Calculated properties

[PBEsol] PdSn₄ (C2/m, #12), substitutional Au on the Pd site (Au_{Pd}), 1 out of 6: a = 9.191 angstrom, cell parameter along the b axis = 9.153 angstrom, c = 5.642 angstrom, ⟨d⟩ from the doped site to its 8 NNs = 2.873 angstrom, change in average atomic volume = 0.962 %
[r2SCAN] Y₅Ge₃ (P6₃/mcm, #193), substitutional Li on the Ge site (Li_{Ge}), Li doping level: 16.7%: a = 8.547 angstrom, c = 6.454 angstrom, ⟨d⟩ from the doped site to its 11 NNs = 3.276 angstrom, change in average atomic volume = 2.069 %